Computed values

Ni 6-atom cluster on α-cristobalite SiO2(101) with 4.9 F per square nanometre, lowest form found, unreacted with the surface by PBEsol (remark: the same calculation in r2SCAN+rVV10 missed its lab check; rests on an intact structure that is metastable against reacting with the surface) → energy per atom relative to the bulk metal 2.35 eV, binding energy per atom against free atoms (positive if bound) 3.11 eV, energy to split into adsorbed clusters of 4 and 2 atoms 3.25 eV, energy to split into adsorbed clusters of 3 and 3 atoms 3.19 eV